Within DD-PBE0 on HSE06 geometries, the Si–H complex (Si<sub>Ga</sub>–H<sub>i</sub>) in zinc-blende GaAs (S = 1/2 center, net charge +1, symmetry ~C3v) (remark: this charge is never the stable one) is found to have a combined contribution of all arsenic atoms to the net spin magnetisation of 0.62 electrons, a combined contribution of all gallium atoms to the net spin magnetisation of 0.11 electrons, a combined contribution of all hydrogen atoms to the net spin magnetisation of 0.13 electrons and a combined contribution of all silicon atoms to the net spin magnetisation of 0.13 electrons.